{"formula": "Ta2NbIr", "sg": "P42/mmc", "case": "Ag substituting for Ir, 1 in 8", "xc": "DFT (PBEsol)", "density of states N(E) averaged over approximately EF ± 0.4 eV [states/eV per atom]": 0.713}
{"formula": "tetragonal Y2Pd3CuGa4", "sg": "P-4m2", "xc": "HSE06 hybrid DFT", "density of states N(E) averaged over approximately EF ± 0.4 eV [states/eV per atom]": 0.456}
{"formula": "tetragonal La5AgIn4(110)", "sg": "P4/mmm", "case": "thickness t = 5.2 Å", "xc": "r2SCAN+SOC", "density of states N(E) averaged over approximately EF ± 0.2 eV [states/eV per atom]": 1.009}
{"formula": "orthorhombic Ti13Si3", "sg": "Pmm2", "case": "Ga incorporated on the Si sublattice (Ga_Si) (site 3 of 3), substitution level 1/6", "xc": "r2SCAN+SOC", "density of states N(E) averaged over approximately EF ± 0.4 eV [states/eV per atom]": 0.951}
{"formula": "tetragonal Ru2CoNiAl4", "sg": "P4/mmm", "case": "neutral Ru vacancy (V_Ru) (site 2 of 2), 32 atoms per supercell, pure elements as reference", "xc": "MACE-MPA-0 (machine-learned potential)", "E_f [eV]": 1.13}
{"formula": "cubic NbWMo2", "sg": "Fm-3m", "case": "neutral Nb vacancy (V_Nb), calculated in a cell of 32 atoms", "xc": "HSE06 hybrid DFT", "density of states N(E) averaged over approximately EF ± 0.4 eV [states/eV per atom]": 0.506}
{"formula": "tetragonal TaRu3Ge2", "sg": "P4/mmm", "xc": "DFT (PBEsol)", "E_form [eV atom⁻¹]": -0.31}
{"formula": "BaPbOsO6", "sg": "P312", "case": "neutral Ba interstitial, 27-atom cell", "xc": "HSE06 hybrid DFT", "theoretical largest eigenvalue gap in the neighborhood of the Fermi level [eV]": 0.952, "theoretical energy gap between occupied and unoccupied states [eV]": 0.952, "total spin moment per cell [Bohr magnetons]": 2, "highest spin magnetic moment among all atomic sites [Bohr magnetons]": 0.549}
{"formula": "cubic Co11Pb5", "sg": "Pm-3m", "xc": "SevenNet-0 (machine-learned potential)", "volume [Å^3/atom]": 14.8}
{"formula": "monoclinic K2HgSeTe(100)", "sg": "P21/m", "case": "thickness t = 15.9 Å", "xc": "HSE06 hybrid DFT", "mean distance to the closest neighbouring atom [Å]": 2.863, "vertical distance between the film's topmost and bottommost nuclei [Å]": 13.20, "smallest interatomic separation [Å]": 2.517}
{"formula": "cubic MgCu4In", "sg": "F-43m", "case": "Zn incorporated on the In sublattice (Zn_In), substitution level 1/4", "xc": "r2SCAN meta-GGA", "density of states N(E) averaged over approximately EF ± 0.4 eV [states/eV per atom]": 0.385}
{"formula": "rhombohedral IrCo2Al4(0001)", "sg": "R-3m", "case": "thickness t = 12.9 Å", "xc": "DFT (PBEsol)", "theoretical E_gap [eV]": 0.00}